Relaxed structures from a DFT study of Zn on Hf's site in HfZrO4 (P-1)

They can include metastable forms and reference structures, such as a clean host or a free molecule. Learned potentials proposed many of the starting structures, and made any amorphous part.

A periodic cell (Hf11O48ZnZr12, charge -2), relaxed in r2SCAN with forces of up to 0.11 eV/Å left:
72
Lattice="-6.0065 5.1987 -5.2178 -6.0416 -5.2094 -5.2139 -3.3502 0.0228 10.493" pbc="T T T"
O -8.532 -0.89 -6.998
Zr -10.257 0.251 -6.739
Hf -7.33 -2.404 -6.279
Hf -7.328 2.83 -6.284
O -9.047 1.752 -5.995
O -10.937 -1.275 -5.316
O -6.331 -3.94 -5.135
O -6.255 1.301 -5.086
O -11.359 1.295 -5.038
O -8.135 -1.746 -4.395
O -8.071 3.485 -4.395
Hf -9.837 -2.826 -4.126
Hf -9.78 2.39 -4.093
Zr -6.883 -0.272 -3.688
Zr -12.049 -0.216 -3.669
O -8.615 0.877 -3.396
O -10.464 -1.363 -2.705
O -5.359 -1.375 -2.67
O -5.312 3.823 -2.715
O -10.926 1.35 -2.456
O -5.825 1.347 -2.478
O -5.95 -3.958 -2.343
O -12.767 -0.879 -1.757
O -7.659 -0.904 -1.769
O -2.496 -0.868 -1.781
O -7.644 4.303 -1.773
Zr -9.361 0.22 -1.485
Zr -4.247 0.197 -1.515
Zr -14.493 0.276 -1.44
Hf -6.453 -2.411 -1.074
Hf -6.453 2.826 -1.077
O -8.216 -3.45 -0.774
O -8.165 1.733 -0.772
O -3.061 1.747 -0.806
O -10.042 -1.278 -0.089
O -4.888 -1.28 -0.077
O -5.375 1.27 0.13
O -10.482 1.284 0.164
O -7.224 -1.742 0.84
O -7.192 3.456 0.835
O -12.349 -1.753 0.852
Hf -8.958 -2.803 1.124
Hf -8.928 2.399 1.126
Zr -6.032 -0.226 1.545
Zr -0.834 -0.153 1.521
Zr -11.216 -0.192 1.581
O -7.787 -4.339 1.794
O -7.758 0.884 1.818
O -2.633 0.877 1.802
O -12.921 0.856 1.865
O -4.445 -1.352 2.524
O -9.574 -1.334 2.526
O -9.55 3.854 2.548
O -4.938 1.363 2.748
O -10.066 -3.813 2.765
O -10.064 1.378 2.787
O -6.749 -0.852 3.459
Zr -3.337 0.227 3.724
Zr -8.497 0.233 3.752
Hf -5.599 -2.376 4.187
Hf -5.566 2.824 4.163
O -7.261 -3.466 4.363
O -7.287 1.752 4.456
O -3.949 -1.264 5.135
O -9.201 -1.19 5.124
O -9.088 3.95 5.166
O -4.487 1.286 5.365
O -6.25 -1.701 6.047
Zn -7.933 -2.732 6.358
Hf -8.038 2.4 6.367
Zr -5.131 -0.224 6.775
O -6.873 0.884 7.062

A periodic cell (Hf11O48ZnZr12), relaxed in r2SCAN with forces of up to 0.31 eV/Å left:
72
Lattice="-6.0065 5.1987 -5.2178 -6.0416 -5.2094 -5.2139 -3.3502 0.0228 10.493" pbc="T T T"
O -8.612 -0.776 -7.152
Zr -10.348 0.173 -6.591
Hf -7.386 -2.373 -6.32
Hf -7.376 2.804 -6.285
O -9.101 1.734 -6.043
O -10.961 -1.275 -5.271
O -6.323 -3.914 -5.191
O -6.269 1.293 -5.095
O -11.383 1.285 -4.991
O -8.192 -1.658 -4.485
O -8.1 3.508 -4.415
Hf -9.833 -2.822 -4.106
Zn -4.735 -2.525 -4.064
Hf -9.795 2.41 -4.086
Zr -6.919 -0.243 -3.7
Zr -12.074 -0.213 -3.587
O -8.622 0.91 -3.381
O -10.494 -1.355 -2.688
O -5.27 3.869 -2.707
O -5.39 -1.301 -2.644
O -5.835 1.377 -2.476
O -5.768 -3.921 -2.39
O -10.922 1.365 -2.407
O -12.853 -0.989 -1.778
O -7.712 -0.973 -1.826
O -2.518 -0.872 -1.788
O -7.62 4.297 -1.826
Zr -9.343 0.224 -1.483
Zr -4.256 0.217 -1.496
Zr -14.586 0.2 -1.413
Hf -6.448 -2.39 -1.06
Hf -6.471 2.821 -1.068
O -3.076 1.78 -0.809
O -8.118 -3.549 -0.679
O -8.123 1.704 -0.736
O -12.989 1.344 -0.477
O -10.042 -1.284 -0.085
O -4.905 -1.282 -0.064
O -10.406 1.285 0.175
O -5.365 1.285 0.158
O -12.338 -1.77 0.847
O -7.265 -1.67 0.784
O -7.248 3.558 0.805
O -13.014 0.935 0.974
Hf -8.934 -2.819 1.144
Hf -8.897 2.401 1.155
Zr -11.135 -0.232 1.471
Zr -0.82 -0.151 1.508
Zr -6.034 -0.236 1.56
O -2.557 0.96 1.846
O -7.719 0.926 1.886
O -7.682 -4.152 2.067
O -9.609 -1.337 2.512
O -4.434 -1.336 2.54
O -9.56 3.877 2.562
O -10.09 -3.827 2.76
O -4.909 1.338 2.77
O -10.087 1.366 2.769
O -6.821 -1.009 3.424
Zr -3.303 0.233 3.731
Zr -8.502 0.226 3.766
Hf -5.51 -2.34 4.231
Hf -5.579 2.791 4.171
O -7.259 1.668 4.506
O -3.962 -1.277 5.135
O -9.21 -1.221 5.123
O -9.122 3.918 5.184
O -4.441 1.277 5.373
O -6.305 -1.675 6.015
Hf -8.041 2.394 6.375
Zr -5.169 -0.212 6.779
O -6.878 0.897 7.097

A periodic cell (Hf11O48ZnZr12, charge +2), relaxed in r2SCAN with forces of up to 0.59 eV/Å left:
72
Lattice="-6.0065 5.1987 -5.2178 -6.0416 -5.2094 -5.2139 -3.3502 0.0228 10.493" pbc="T T T"
O -8.584 -0.87 -7.14
Zr -10.32 0.208 -6.664
Hf -7.41 -2.359 -6.316
Hf -7.294 2.802 -6.295
O -8.997 1.663 -5.987
O -10.963 -1.281 -5.32
O -6.386 -3.922 -5.168
O -11.363 1.288 -5.077
O -6.225 1.344 -5.092
O -8.187 -1.68 -4.481
O -8.125 3.563 -4.507
Zn -5.145 -2.658 -4.215
Hf -9.847 -2.823 -4.134
Hf -9.799 2.423 -4.148
Zr -12.063 -0.217 -3.672
Zr -6.942 -0.188 -3.723
O -8.614 0.963 -3.378
O -10.48 -1.35 -2.724
O -5.437 -1.292 -2.717
O -5.294 3.893 -2.728
O -5.785 -3.891 -2.462
O -10.949 1.358 -2.495
O -5.8 1.391 -2.495
O -2.599 -1.033 -1.963
O -7.692 -0.906 -1.81
O -7.679 4.282 -1.82
O -12.747 -0.825 -1.732
Zr -4.301 0.182 -1.559
Zr -9.345 0.223 -1.51
Zr -14.475 0.261 -1.405
Hf -6.453 -2.384 -1.108
Hf -6.479 2.82 -1.078
O -3.054 1.698 -0.855
O -8.136 -3.519 -0.763
O -8.19 1.752 -0.752
O -9.969 -1.292 -0.094
O -4.887 -1.276 -0.121
O -10.489 1.256 0.132
O -5.38 1.278 0.123
O -7.181 -1.72 0.818
O -12.337 -1.639 0.841
O -7.261 3.522 0.817
Hf -8.86 -2.808 1.087
Hf -8.923 2.396 1.144
Zr -10.961 -0.285 1.53
Zr -6.013 -0.2 1.545
Zr -0.878 -0.175 1.518
O -7.74 0.879 1.835
O -2.613 0.933 1.844
O -7.747 -4.275 1.907
O -12.559 1.196 1.959
O -9.52 -1.37 2.529
O -4.43 -1.351 2.519
O -9.527 3.896 2.587
O -10.096 -3.841 2.749
O -10.012 1.364 2.773
O -4.931 1.361 2.754
O -6.712 -0.875 3.569
Zr -3.359 0.232 3.715
Zr -8.423 0.263 3.784
Hf -5.553 -2.474 4.083
Hf -5.542 2.85 4.149
O -7.268 -3.415 4.549
O -7.264 1.812 4.455
O -9.243 -1.162 5.108
O -9.09 3.971 5.186
O -4.274 -1.296 5.254
O -4.431 1.321 5.352
Hf -8.012 2.447 6.359
O -6.553 -2.741 6.742
Zr -5.025 -0.052 6.854
O -6.873 0.805 6.963

A periodic cell (Hf11O48ZnZr12, charge -1, atomic moments summing to 0.9 μB), relaxed in r2SCAN with forces of up to 0.22 eV/Å left:
72
Lattice="-6.0065 5.1987 -5.2178 -6.0416 -5.2094 -5.2139 -3.3502 0.0228 10.493" pbc="T T T"
O -8.543 -0.891 -7.023
Zr -10.267 0.247 -6.749
Hf -7.348 -2.391 -6.286
Hf -7.35 2.815 -6.284
O -9.058 1.739 -6.001
O -10.946 -1.274 -5.317
O -6.273 -3.923 -5.132
O -6.259 1.296 -5.09
O -11.36 1.292 -5.029
O -8.139 -1.733 -4.412
O -8.086 3.493 -4.408
Hf -9.836 -2.821 -4.132
Hf -9.777 2.387 -4.101
Zr -6.888 -0.273 -3.699
Zr -12.029 -0.222 -3.661
O -8.621 0.877 -3.384
O -10.469 -1.355 -2.705
O -5.354 -1.398 -2.698
O -5.325 3.821 -2.717
O -5.826 1.332 -2.471
O -10.932 1.355 -2.436
O -5.949 -3.967 -2.346
O -7.655 -0.919 -1.779
O -2.504 -0.876 -1.805
O -7.665 4.285 -1.791
O -12.777 -0.862 -1.746
Zr -9.352 0.219 -1.478
Zr -4.249 0.193 -1.511
Zr -14.542 0.218 -1.436
Hf -6.453 -2.419 -1.073
Hf -6.458 2.823 -1.076
O -8.164 1.725 -0.757
O -3.051 1.733 -0.808
O -8.201 -3.478 -0.734
O -10.047 -1.275 -0.084
O -4.898 -1.278 -0.086
O -5.372 1.278 0.132
O -10.495 1.296 0.157
O -7.234 -1.729 0.837
O -7.215 3.495 0.839
O -12.362 -1.745 0.856
Hf -8.972 -2.779 1.124
Hf -8.928 2.393 1.128
Zr -6.033 -0.216 1.537
Zr -0.849 -0.16 1.532
Zr -11.231 -0.184 1.573
O -12.936 0.878 1.838
O -7.755 0.891 1.827
O -2.623 0.894 1.815
O -7.752 -4.275 1.883
O -9.584 -1.329 2.526
O -4.44 -1.343 2.517
O -9.556 3.868 2.542
O -10.081 -3.833 2.766
O -10.07 1.376 2.784
O -4.938 1.367 2.753
O -6.743 -0.854 3.451
Zr -3.336 0.237 3.723
Zr -8.496 0.234 3.757
Hf -5.541 -2.342 4.165
Hf -5.578 2.826 4.171
O -7.296 -3.424 4.35
O -7.294 1.752 4.456
O -3.971 -1.256 5.141
O -9.191 -1.202 5.128
O -9.111 3.945 5.168
O -4.489 1.287 5.372
O -6.285 -1.709 6
Zn -7.954 -2.704 6.31
Hf -8.043 2.395 6.368
Zr -5.154 -0.215 6.776
O -6.885 0.868 7.059

A periodic cell (Hf11O48ZnZr12, charge +1, atomic moments summing to 0.9 μB), relaxed in r2SCAN with forces of up to 0.56 eV/Å left:
72
Lattice="-6.0065 5.1987 -5.2178 -6.0416 -5.2094 -5.2139 -3.3502 0.0228 10.493" pbc="T T T"
O -8.561 -0.853 -7.112
Zr -10.304 0.225 -6.672
Hf -7.407 -2.355 -6.306
Hf -7.312 2.821 -6.304
O -9.03 1.713 -6.013
O -10.954 -1.266 -5.32
O -6.395 -3.938 -5.167
O -11.364 1.289 -5.072
O -6.23 1.343 -5.094
O -8.093 3.523 -4.459
O -8.163 -1.696 -4.447
Zn -5.206 -2.674 -4.156
Hf -9.841 -2.82 -4.134
Hf -9.786 2.417 -4.145
Zr -12.059 -0.222 -3.673
Zr -6.924 -0.18 -3.705
O -8.623 0.932 -3.388
O -10.468 -1.353 -2.718
O -5.424 -1.285 -2.683
O -5.287 3.896 -2.727
O -10.948 1.357 -2.506
O -5.796 1.402 -2.495
O -5.807 -3.888 -2.443
O -2.539 -0.933 -1.899
O -7.676 -0.882 -1.777
O -7.662 4.307 -1.791
O -12.732 -0.822 -1.73
Zr -9.345 0.226 -1.508
Zr -4.269 0.191 -1.546
Zr -14.464 0.271 -1.414
Hf -6.445 -2.374 -1.089
Hf -6.471 2.825 -1.077
O -3.078 1.75 -0.855
O -8.15 -3.486 -0.781
O -8.201 1.776 -0.771
O -9.963 -1.294 -0.089
O -4.876 -1.264 -0.1
O -10.49 1.245 0.123
O -5.383 1.282 0.129
O -7.167 -1.739 0.845
O -7.239 3.489 0.83
O -12.315 -1.679 0.855
Hf -8.862 -2.814 1.09
Hf -8.931 2.396 1.14
Zr -10.967 -0.289 1.538
Zr -0.874 -0.182 1.516
Zr -6.011 -0.194 1.557
O -7.776 -4.331 1.843
O -7.755 0.865 1.822
O -2.627 0.912 1.834
O -12.625 1.1 1.865
O -9.51 -1.369 2.536
O -4.424 -1.355 2.528
O -9.514 3.882 2.576
O -10.093 -3.826 2.741
O -10.026 1.366 2.771
O -4.933 1.366 2.753
O -6.698 -0.839 3.57
Zr -3.358 0.234 3.719
Zr -8.431 0.262 3.785
Hf -5.573 -2.481 4.076
Hf -5.543 2.849 4.154
O -7.295 -3.389 4.422
O -7.273 1.82 4.441
O -9.236 -1.161 5.125
O -9.082 3.97 5.181
O -4.282 -1.299 5.262
O -4.429 1.317 5.349
Hf -8.01 2.449 6.354
O -6.589 -2.815 6.639
Zr -5.03 -0.057 6.871
O -6.886 0.789 6.946

A periodic cell (Hf11O48ZnZr12), relaxed in r2SCAN with forces of up to 0.37 eV/Å left:
72
Lattice="-6.0065 5.1987 -5.2178 -6.0416 -5.2094 -5.2139 -3.3502 0.0228 10.493" pbc="T T T"
O -8.55 -0.921 -7.033
Zr -10.267 0.218 -6.75
Hf -7.311 -2.405 -6.3
Hf -7.374 2.774 -6.291
O -9.055 1.706 -5.997
O -10.92 -1.304 -5.323
O -6.139 -3.944 -5.162
O -6.266 1.278 -5.092
O -11.342 1.261 -5.022
O -8.123 -1.746 -4.453
O -8.108 3.522 -4.442
Hf -9.8 -2.847 -4.144
Hf -9.762 2.375 -4.102
Zn -4.651 -2.728 -3.984
Zr -11.937 -0.262 -3.661
Zr -6.878 -0.298 -3.702
O -8.579 0.882 -3.376
O -10.464 -1.363 -2.717
O -5.365 -1.381 -2.652
O -5.322 3.816 -2.721
O -10.872 1.34 -2.456
O -5.816 1.327 -2.467
O -5.947 -3.964 -2.336
O -2.525 -0.946 -1.875
O -7.704 -1.008 -1.813
O -7.665 4.247 -1.827
O -12.787 -0.842 -1.745
Zr -9.321 0.209 -1.482
Zr -4.247 0.174 -1.509
Zr -14.635 0.104 -1.441
Hf -6.448 2.822 -1.08
Hf -6.46 -2.426 -1.033
O -2.986 1.656 -0.79
O -8.132 1.7 -0.734
O -8.118 -3.622 -0.556
O -10.049 -1.297 -0.092
O -4.908 -1.301 -0.075
O -10.506 1.289 0.125
O -5.349 1.279 0.131
O -7.288 -1.654 0.809
O -7.247 3.588 0.822
O -12.36 -1.769 0.851
Hf -9.037 -2.721 1.109
Hf -8.928 2.383 1.11
Zr -6.039 -0.202 1.532
Zr -0.833 -0.168 1.535
Zr -11.247 -0.18 1.562
O -12.953 0.844 1.809
O -7.737 0.939 1.84
O -2.562 0.935 1.868
O -7.519 -3.985 2.122
O -4.434 -1.353 2.512
O -9.597 -1.316 2.528
O -9.547 3.88 2.516
O -10.056 -3.868 2.705
O -4.899 1.369 2.745
O -10.073 1.381 2.76
O -7.406 -3.383 3.493
O -6.709 -0.801 3.453
Zr -3.315 0.237 3.732
Zr -8.494 0.228 3.755
Hf -5.509 -2.33 4.09
Hf -5.597 2.807 4.164
O -7.309 1.763 4.454
O -3.982 -1.272 5.105
O -9.18 -1.213 5.114
O -9.132 3.897 5.172
O -4.507 1.285 5.351
O -6.334 -1.809 5.897
Hf -8.049 2.376 6.37
Zr -5.221 -0.278 6.704
O -6.9 0.836 7.036

A periodic cell (Hf11O48ZnZr12, charge -2), relaxed in r2SCAN with forces of up to 0.24 eV/Å left:
72
Lattice="-6.0065 5.1987 -5.2178 -6.0416 -5.2094 -5.2139 -3.3502 0.0228 10.493" pbc="T T T"
O -8.515 -0.87 -7.021
Zr -10.243 0.266 -6.762
Hf -7.315 -2.394 -6.298
Hf -7.309 2.845 -6.304
O -9.028 1.764 -6.016
O -10.923 -1.258 -5.336
O -6.374 -3.971 -5.198
O -11.34 1.311 -5.058
O -6.236 1.294 -5.107
O -8.116 -1.734 -4.418
O -8.051 3.493 -4.415
Hf -9.823 -2.812 -4.15
Hf -9.759 2.4 -4.116
Zr -6.865 -0.268 -3.708
Zr -12.035 -0.201 -3.688
O -8.599 0.884 -3.413
O -5.333 -1.37 -2.694
O -10.446 -1.35 -2.726
O -5.291 3.833 -2.734
O -10.909 1.36 -2.469
O -5.808 1.353 -2.497
O -5.939 -3.951 -2.365
O -12.745 -0.858 -1.771
O -7.637 -0.893 -1.791
O -2.474 -0.853 -1.803
O -7.629 4.306 -1.8
Zr -9.341 0.231 -1.502
Zr -4.225 0.21 -1.532
Zr -14.476 0.297 -1.449
Hf -6.435 -2.4 -1.093
Hf -6.434 2.837 -1.094
O -8.194 -3.44 -0.793
O -8.144 1.739 -0.787
O -3.058 1.773 -0.839
O -10.024 -1.264 -0.108
O -4.87 -1.265 -0.097
O -10.467 1.3 0.144
O -5.358 1.284 0.112
O -12.33 -1.741 0.839
O -7.206 -1.725 0.817
O -7.175 3.47 0.821
Hf -8.939 -2.784 1.1
Hf -8.911 2.412 1.108
Zr -6.015 -0.212 1.525
Zr -0.817 -0.14 1.495
Zr -11.206 -0.171 1.561
O -7.766 -4.318 1.786
O -12.907 0.879 1.847
O -7.742 0.896 1.805
O -2.622 0.888 1.779
O -9.558 -1.315 2.508
O -4.43 -1.342 2.503
O -9.526 3.876 2.529
O -10.05 -3.792 2.727
O -4.923 1.375 2.728
O -10.045 1.395 2.768
O -6.731 -0.842 3.438
Zr -8.478 0.237 3.736
Zr -3.315 0.239 3.702
Hf -5.55 2.839 4.146
Hf -5.577 -2.364 4.171
O -7.26 -3.441 4.37
O -7.269 1.761 4.434
O -9.162 -1.208 5.118
O -3.919 -1.249 5.111
O -9.06 3.948 5.149
O -4.466 1.301 5.339
O -6.206 -1.679 6.027
Hf -8.02 2.41 6.346
Zn -7.877 -2.652 6.354
Zr -5.099 -0.201 6.753
O -6.854 0.891 7.044

A periodic cell (Hf23O96ZnZr24), relaxed in r2SCAN with forces of up to 0.14 eV/Å left:
144
Lattice="4.2063 -10.4216 -5.2528 -4.2767 -10.3946 5.2606 -6.9153 -0.0147 -10.4522" pbc="T T T"
Zr -3.551 -10.6 -14.162
O -2.601 -9.159 -12.86
O -4.337 -11.327 -12.265
O -4.333 -6.12 -12.263
Zr -0.932 -10.185 -12.027
Hf -3.147 -12.811 -11.557
Hf -3.124 -7.622 -11.56
O -4.868 -13.884 -11.251
O -4.866 -8.681 -11.253
O -6.775 -16.825 -10.597
O -1.58 -11.706 -10.589
O -6.714 -6.514 -10.562
O -6.697 -11.7 -10.544
O -6.697 -1.34 -10.537
O -2.023 -9.135 -10.321
O -3.875 -6.954 -9.651
O -3.889 -12.169 -9.644
Hf -5.6 -13.256 -9.361
Hf -5.573 -8.039 -9.37
Hf -0.471 -8.03 -9.377
Hf -5.589 -2.846 -9.351
Zn -5.576 -18.334 -9.197
Zr -2.782 -15.915 -8.997
Zr -7.824 -15.873 -8.921
Zr -7.723 -10.671 -8.894
Zr -2.681 -10.65 -8.946
Zr -7.84 -5.416 -8.931
Zr -2.674 -5.444 -8.939
O -4.471 -14.789 -8.676
O -4.407 -9.554 -8.657
O 0.706 -9.537 -8.67
O -4.411 -4.352 -8.659
O -1.104 -11.786 -7.964
O -6.229 -6.568 -7.96
O -1.09 -6.571 -7.955
O -6.309 -16.97 -7.886
O -6.245 -11.778 -7.942
O -6.223 -1.38 -7.949
O -6.751 -14.256 -7.697
O -1.639 -14.281 -7.741
O -6.668 -9.07 -7.714
O -1.591 -9.067 -7.714
O -6.714 -3.855 -7.719
O -3.476 -16.536 -7.077
O 1.723 -11.301 -7.052
O -8.561 -11.254 -6.97
O -3.413 -11.307 -7.027
O -9.203 -8.597 -6.979
O -3.402 -6.099 -7.026
O -8.505 -6.021 -7.012
Zr -5.194 -15.418 -6.735
Zr -5.12 -10.199 -6.718
Zr -0.01 -10.192 -6.74
Zr -5.12 -4.973 -6.742
Hf -7.301 -7.544 -6.37
Hf -2.306 -18.018 -6.336
Hf -7.4 -12.812 -6.272
Hf -2.259 -12.822 -6.317
Hf -2.227 -7.599 -6.311
O -3.998 -19.086 -6.021
O -9.12 -13.877 -6.001
O -3.977 -13.896 -6.022
O -3.934 -8.699 -6.006
O 1.216 -8.704 -6.032
O -3.939 -3.471 -6.028
O -0.71 -16.914 -5.356
O -5.768 -6.494 -5.368
O -5.828 -16.893 -5.301
O -5.829 -11.69 -5.329
O -0.69 -11.697 -5.343
O -0.666 -6.492 -5.341
O -6.305 -14.335 -5.087
O -1.173 -14.348 -5.113
O -6.293 -9.121 -5.121
O -1.132 -9.133 -5.106
O -6.27 -3.949 -5.104
O -1.12 -3.932 -5.112
O -8.121 -7.013 -4.562
O -3.033 -17.333 -4.435
O -8.142 -12.18 -4.383
O -3.024 -12.131 -4.428
O 2.11 -12.138 -4.437
O 2.144 -6.957 -4.442
O -3.001 -6.937 -4.432
O -2.984 -1.749 -4.419
Hf -4.743 -13.208 -4.125
Hf 0.402 -13.216 -4.136
Hf -4.714 -8.026 -4.13
Hf 0.434 -8.027 -4.142
Hf -4.712 -2.828 -4.13
Zr -1.859 -15.818 -3.689
Zr -7.006 -10.6 -3.684
Zr -1.813 -10.635 -3.699
Zr -1.8 -5.441 -3.707
O -3.561 -14.71 -3.393
O 1.563 -14.721 -3.44
O -8.72 -9.571 -3.447
O -3.514 -9.485 -3.369
O 1.6 -9.533 -3.433
O -3.521 -4.326 -3.415
O -0.268 -16.944 -2.736
O -5.361 -11.759 -2.703
O -0.237 -11.758 -2.718
O -5.369 -6.565 -2.737
O -0.221 -6.56 -2.73
O -5.866 -14.254 -2.465
O -0.742 -14.238 -2.48
O -5.847 -9.053 -2.484
O -0.713 -9.053 -2.479
O -0.706 -3.841 -2.499
O -2.558 -16.501 -1.779
O -7.671 -11.276 -1.765
O -2.557 -11.312 -1.808
O -2.564 -6.146 -1.811
Zr -4.272 -15.385 -1.483
Zr 0.846 -15.376 -1.502
Zr -4.273 -10.198 -1.497
Zr 0.883 -10.186 -1.522
Zr -4.273 -4.984 -1.527
Zr 0.89 -4.992 -1.531
Hf -6.502 -12.783 -1.065
Hf -1.359 -12.78 -1.066
Hf -1.351 -7.601 -1.056
Hf -1.373 -2.419 -1.057
Hf -1.324 -18 -1.049
O -3.065 -13.864 -0.752
O -3.066 -3.484 -0.79
O -2.998 -8.802 -0.614
O -4.939 -11.677 -0.08
O -0.165 -19.544 0.066
O -0.284 -14.287 0.145
O -5.407 -9.109 0.124
O -0.252 -9.142 0.149
O -0.247 -3.934 0.115
O -2.163 -12.009 0.834
O -2.156 -6.871 0.79
Hf -3.829 -13.226 1.115
Hf -3.893 -7.922 1.089
Zr -6.084 -10.618 1.533
O -2.65 -14.706 1.828
O -2.395 -9.19 2.117
O -4.451 -11.733 2.533
O -4.916 -9.062 2.701
Zr -3.492 -10.304 3.785

A periodic cell (Hf23O96ZnZr24, charge +2), relaxed in r2SCAN with forces of up to 0.47 eV/Å left:
144
Lattice="4.2063 -10.4216 -5.2528 -4.2767 -10.3946 5.2606 -6.9153 -0.0147 -10.4522" pbc="T T T"
Zr -3.624 -10.671 -14.173
O -2.546 -9.128 -12.889
O -4.343 -11.321 -12.251
O -4.392 -6.1 -12.242
Zr -0.983 -10.192 -11.949
Hf -3.177 -12.807 -11.537
Hf -3.17 -7.578 -11.521
O -4.876 -13.894 -11.244
O -4.865 -8.694 -11.241
O -6.842 -16.84 -10.581
O -1.592 -11.658 -10.58
O -6.705 -1.338 -10.556
O -6.725 -11.704 -10.542
O -6.712 -6.499 -10.53
O -2.052 -9.123 -10.317
O -3.893 -12.178 -9.622
O -3.908 -6.927 -9.644
Hf -5.636 -13.222 -9.358
Hf -5.596 -8.042 -9.384
Hf -0.489 -8.019 -9.372
Hf -5.59 -2.813 -9.357
Zn -6.441 -18.296 -9.203
Zr -7.926 -15.788 -8.901
Zr -7.866 -10.643 -8.904
Zr -2.698 -10.636 -8.925
Zr -7.836 -5.425 -8.894
Zr -2.7 -5.424 -8.925
Zr -2.63 -15.675 -8.821
O -4.48 -14.837 -8.722
O -4.418 -9.542 -8.648
O 0.691 -9.51 -8.647
O -4.422 -4.302 -8.607
O -1.122 -11.791 -7.951
O -6.213 -1.342 -7.953
O -6.402 -16.895 -7.855
O -6.278 -11.746 -7.941
O -6.221 -6.569 -7.917
O -1.141 -6.564 -7.95
O -1.638 -14.278 -7.704
O -6.747 -14.233 -7.708
O -6.705 -9.061 -7.739
O -1.62 -9.063 -7.708
O -6.738 -3.854 -7.683
O -3.533 -16.632 -7.183
O 1.681 -11.313 -7.052
O -8.622 -11.327 -7.022
O -3.417 -11.293 -7.005
O -3.455 -6.082 -7.002
O -8.564 -6.186 -6.884
Zr -5.222 -15.436 -6.752
Zr -5.12 -10.207 -6.744
Zr -0.038 -10.185 -6.733
Zr -5.136 -4.942 -6.723
Hf -7.251 -7.631 -6.415
Hf -2.294 -18.027 -6.314
Hf -7.418 -12.794 -6.295
Hf -2.259 -12.795 -6.274
Hf -2.252 -7.587 -6.304
O -4.001 -19.126 -6.007
O -9.111 -13.891 -5.961
O -3.954 -13.944 -6.04
O 1.137 -8.676 -6.025
O -3.991 -8.634 -6.021
O -3.941 -3.438 -6.031
O -8.87 -8.872 -5.851
O -5.851 -16.891 -5.301
O -0.721 -16.904 -5.329
O -5.796 -11.72 -5.343
O -0.691 -11.693 -5.32
O -0.696 -6.472 -5.327
O -6.073 -6.482 -5.198
O -6.313 -14.341 -5.095
O -1.171 -14.339 -5.095
O -6.252 -9.146 -5.112
O -1.18 -9.122 -5.096
O -6.226 -3.873 -5.078
O -1.166 -3.899 -5.117
O -3.075 -17.305 -4.471
O -8.739 -8.321 -4.463
O -3.006 -1.671 -4.478
O 2.096 -12.161 -4.417
O -8.156 -12.086 -4.417
O -3.031 -12.143 -4.428
O 2.12 -6.954 -4.418
O -3.044 -6.894 -4.421
Hf -4.718 -13.271 -4.144
Hf 0.389 -13.242 -4.103
Hf -4.704 -8.02 -4.096
Hf 0.402 -8.021 -4.123
Hf -4.656 -2.774 -4.128
Zr -1.846 -15.84 -3.696
Zr -6.812 -10.691 -3.73
Zr -1.815 -10.635 -3.696
Zr -1.806 -5.413 -3.701
O -8.459 -9.304 -3.504
O 1.576 -14.753 -3.386
O -3.561 -14.726 -3.391
O -3.535 -9.507 -3.402
O 1.581 -9.53 -3.42
O -3.535 -4.29 -3.389
O -0.273 -16.965 -2.722
O -5.337 -11.781 -2.716
O -0.242 -11.769 -2.71
O -5.331 -6.541 -2.677
O -0.236 -6.548 -2.716
O -0.781 -19.46 -2.514
O -0.745 -14.263 -2.47
O -5.882 -14.244 -2.474
O -5.829 -9.054 -2.476
O -0.726 -9.051 -2.48
O -0.738 -3.823 -2.488
O -7.71 -11.228 -1.873
O -2.61 -16.513 -1.806
O -2.557 -11.299 -1.805
O -2.532 -6.098 -1.781
Zr -4.307 -15.373 -1.483
Zr 0.823 -15.396 -1.475
Zr -4.247 -10.168 -1.477
Zr 0.85 -10.191 -1.509
Zr -4.219 -5.003 -1.457
Zr 0.845 -4.971 -1.493
Hf -1.432 -17.991 -1.092
Hf -1.381 -12.789 -1.068
Hf -6.517 -12.748 -1.089
Hf -1.344 -7.593 -1.054
Hf -1.378 -2.399 -1.062
O -3.089 -13.888 -0.753
O -3.037 -8.707 -0.715
O -3.055 -3.487 -0.74
O -4.956 -11.661 -0.097
O -0.363 -19.606 0.039
O -0.298 -14.291 0.146
O -5.395 -9.104 0.144
O -0.271 -9.13 0.133
O -0.257 -3.935 0.153
O -2.186 -12.063 0.794
O -2.12 -6.898 0.836
Hf -3.874 -13.195 1.104
Hf -3.829 -7.993 1.137
Zr -6.089 -10.581 1.544
O -2.698 -14.665 1.86
O -2.585 -9.383 2.003
O -4.488 -11.717 2.53
Zr -3.488 -10.247 3.732
